r2SCAN gives ScPd6Sb (space group P4/mmm, #123) a calculated band-gap energy of 0.00 eV.
HSE06 gives ZrCrFe (space group Amm2, #38) a calculated band-gap energy of 0.00 eV.
HSE06 predicts that Y2PdN2 (space group I4/mmm, #139) has a calculated band-gap energy of 0.00 eV.
HSE06 predicts that CsKS3 (space group Cmc21, #36) has a calculated band-gap energy of 2.51 eV.
HSE06 predicts that Na3Ba2NpO6 (space group C2/m, #12) has a calculated band-gap energy of 2.98 eV.
HSE06 gives C7H4N3OTl (space group P21/c, #14) a calculated band-gap energy of 2.92 eV.
HSE06 predicts that alpha-K3NiO2 has a calculated band-gap energy of 2.69 eV.
HSE06 predicts that K4InI5 (space group I4/mmm, #139) has a calculated band-gap energy of 2.48 eV.
r2SCAN gives PdHfF6 (space group P-31c) a calculated band-gap energy of 2.61 eV.
r2SCAN gives Y12Co6Ni (space group Im-3, #204) a calculated band-gap energy of 0.00 eV.
HSE06 gives GdPtAs (space group P63/mmc, #194) a calculated band-gap energy of 0.00 eV.
r2SCAN predicts that HfRh4Zn2In (space group P4/mmm, #123) has a calculated band-gap energy of 0.00 eV.